Simulation summary

Calculations on an O vacancy in amorphous InGaZnO4 (cooled at 270 K/ps) (168-atom sample no. 8) with HSE06 (relaxed in HSE06) (remark: a learned potential made the glass; not checked against measurements; corrected for the glass's own relaxation) yield a long-range migration barrier from the lowest-energy site, charge state +2 of 1.16 eV.
Calculations on an ordered monolayer of the phosphonic acid C6H7O3P (R-PO(OH)2 → RPO3* + H2, R = phenyl) on adsorbate-free Ni(111) surface (3.21 molecules per nm², 1 per cell) with BEEF-vdW on rev-vdW-DF2 geometries (remark: not checked against measurements) yield a ΔE_rxn per molecule (vs uncoated surface + gas, negative if favourable) of -0.60 eV and a φ (uncoated substrate) of 5.28 eV.